Within HSE, the La–N complex (La_{Zr}–N_{O}) in monoclinic ZrO₂ [P2₁/c] (charge +1, spin 1/2, on the O site with 3 Zr at a mean 2.09 Å, about C1 symmetry, nucleus: O with 3 Zr at 2.08 to 2.12 Å, 2.7 Å from the atom with the most spin) is found to have a ¹⁷O principal hyperfine coupling constant (smallest in magnitude) of -5.36 MHz, a ¹⁷O A-tensor eigenvalue of intermediate magnitude of -5.42 MHz, a largest-magnitude principal value of the ¹⁷O hyperfine tensor of -19.7 MHz and a core spin-polarisation contribution to A_iso(¹⁷O) of 3.74 MHz.

The Ca–S complex (Ca_{Hf}–S_{O}) in monoclinic HfO₂ (charge -1, spin 1/2, on the O site with 3 Hf at a mean 2.08 Å, about C1 symmetry, nucleus: O with 2 Hf at 1.97 to 2.03 Å and 1 Ca at 2.22 Å, 3.11 Å from the atom with the most spin) was studied in HSE (remark: this charge is never the stable one), where its ¹⁷O principal hyperfine coupling constant (smallest in magnitude) equals -2.99 MHz, its ¹⁷O A-tensor eigenvalue of intermediate magnitude equals -3.06 MHz, its largest-magnitude principal value of the ¹⁷O hyperfine tensor equals -11.2 MHz and its core spin-polarisation contribution to A_iso(¹⁷O) equals 2.04 MHz.